First-principles data

r²SCAN+rVV10 predicts that isolated Fe atom on substrate-free 1T-HfSe$_2$ single layer with a cross-layer Se vacancy pair on nearest-neighbour top and bottom sites (at its final position after adsorption) (remark: this method missed its lab check) has an out-of-plane distance from the center plane of the sheet of 1.25 angstrom.
r²SCAN+rVV10 predicts that one Se atom on free-standing graphene with a six-atom hole (one ring) (in its as-landed position) has a vertical distance from the central plane of the sheet of 0.01 angstrom, an AIM atomic charge q(Se) of 0.38 e, a magnetic moment in the PAW sphere of Se of 0.00 μB, a nearest-neighbor distance from guest Se to sheet C of 1.92 angstrom, a maximum displacement of the membrane atoms of 0.12 angstrom and a net magnetic moment of 0.00 μ_B.
r²SCAN+rVV10 gives single Cr atom on a pristine graphene monolayer without a substrate (saddle-point geometry for through-sheet diffusion) an out-of-plane distance from the center plane of the sheet of 0.33 angstrom, a Bader partial charge of chromium of 1.33 e, an atomic moment of chromium by Hirshfeld analysis of 2.46 μ_B, a total spin magnetic moment of 2 μ_B, a shortest Cr-C distance of 1.87 angstrom and a distortion energy of the sheet of 13.15 eV.
r²SCAN+rVV10 gives one Nb atom on a free-standing pristine SnS$_2$ monolayer with the octahedral 1T structure (saddle-point geometry for through-sheet diffusion) an out-of-plane distance from the center plane of the sheet of 0.89 angstrom, a Bader partial charge of niobium of 1.65 e, a shortest Nb-S distance of 2.26 angstrom, a shortest Nb-Sn distance of 2.72 angstrom and a distortion energy of the sheet of 7.13 eV.
r²SCAN+rVV10 predicts that single yttrium adatom on suspended monolayer MoTe$_2$ (1H polytype) without defects (at its final position after adsorption) (remark: this method missed its lab check) has an out-of-plane distance from the center plane of the sheet of 3.85 angstrom.
r²SCAN+rVV10 predicts that one Pd atom on free-standing graphene with a 21.8° tilt boundary of pentagons and heptagons (at the transition state for passing through) has an out-of-plane distance from the center plane of the sheet of 0.28 angstrom, a Bader partial charge of palladium of 0.53 e, a shortest Pd-C distance of 1.93 angstrom and a distortion energy of the sheet of 11.61 eV.
r²SCAN+rVV10 predicts that one F atom on free-standing graphene with a six-atom hole (one ring) whose 6 rim atoms each carry one H (at the transition state for passing through) (remark: the top is no saddle, but the path's highest minimum) has a vertical distance from the central plane of the sheet of 0.21 angstrom, an AIM atomic charge q(F) of -0.83 e, a magnetic moment in the PAW sphere of F of 0.00 μB, a nearest-neighbor distance from guest F to sheet H of 1.80 angstrom, a maximum displacement of the membrane atoms of 0.06 angstrom and a strain energy of the sheet of 0.04 eV.
r²SCAN+rVV10 predicts that In adatom on substrate-free graphene with a nanopore of four missing atoms (one C and its three nearest neighbours) (at its final position after adsorption) (remark: this method missed its lab check) has an out-of-plane distance from the center plane of the sheet of 2.39 angstrom.
r²SCAN+rVV10 gives single cobalt adatom on suspended monolayer InSe without defects (in the ground-state configuration) an out-of-plane distance from the center plane of the sheet of 0.00 angstrom, a Bader partial charge of cobalt of -0.20 e, an atomic moment of cobalt by Hirshfeld analysis of 1.11 μ_B, a total spin magnetic moment of 1 μ_B and a shortest Co-In distance of 2.63 angstrom.
r²SCAN+rVV10 gives single bismuth adatom on suspended monolayer InSe without defects (at its final position after adsorption) (remark: this method missed its lab check) an out-of-plane distance from the center plane of the sheet of 5.45 angstrom.
r²SCAN+rVV10 predicts that Cu/1H-MoSe$_2$ free-standing monolayer with a four-Se vacancy cluster made of two adjacent empty columns (one Cu atom) (at its final position after adsorption) (remark: this method missed its lab check) has an out-of-plane distance from the center plane of the sheet of 1.41 angstrom.
r²SCAN+rVV10 predicts that one magnesium adatom on free-standing graphene bearing a Stone-Wales defect (saddle-point geometry for through-sheet diffusion) has an out-of-plane distance from the center plane of the sheet of 0.33 angstrom, a Bader partial charge of magnesium of 1.65 e, an atomic moment of magnesium by Hirshfeld analysis of 0.06 μ_B, a total spin magnetic moment of 0 μ_B, a shortest Mg-C distance of 1.99 angstrom and a distortion energy of the sheet of 7.87 eV.